amorphous In-Ga-Zn oxide (In:Ga:Zn = 1:3:6), O atom (neighbours Ga at 1.87 Å (which has 4 O), Zn at 1.97 Å (4 O), Zn at 1.97 Å (4 O), Zn at 2.25 Å (5 O)), defect-free, quenched sample 2, 1 eV broadening, energy scale calibrated to ZnO's measured peak by r²SCAN with half a core hole (remark: such values missed their lab check; a learned potential made the glass) => E_onset (O K-edge, σ = 0.25 Mb) 532.20 eV, intensity-weighted mean energy of the O K-edge absorption (528–548 eV) 539.01 eV, location of the 1st of 3 maxima in the O K-edge absorption cross-section 535.1 eV, energy position of oxygen K-edge XANES peak 2 of 3 538.3 eV, hν at O K-edge XAS peak 3 of 3 541.5 eV
a-InGaZnO₄ at a low density of 5.24 g/cm³, O atom (bonded to 2 In and 2 Ga; to 2 In and 1 Ga without the defect; 2.82 Å from the defect) at an O vacancy holding two H (charge +2; as one H on metal and a hydroxyl; the missing O was bonded to 1 In, 1 Ga and 1 Zn; nearest metals Ga at 1.6 Å, Zn at 2.0 Å, Zn at 3.0 Å, In at 3.0 Å and In at 3.6 Å) by DFT-r2SCAN (remark: not checked against measurements; a learned potential made the glass; without the cell's charged background, about 0.2 eV higher per unit of positive charge; with the core hole its sign may differ) => O 1s BE shift (initial state only) vs. mean O BE of the defect-free film 0.32 eV, defect-induced initial-state shift in the O 1s binding energy of the same atom 0.40 eV